Computed values

LDA run on VPd3 in Pm-3m, +1.5% uniaxial strain parallel to [001] (remark: doubtful) finished: average vF = 2.015 10⁵ m/s
PBEsol run on Ni2CuGa in P4/mmm (remark: doubtful) finished: average vF = 3.762 10⁵ m/s
MS2 run on Ti3Sn in Pm-3m, +3.38% shear strain between [110] and [001] (remark: doubtful) finished: average vF = 1.872 10⁵ m/s
OFR2 run on In2CuSb in Amm2 finished: average vF = 6.921 10⁵ m/s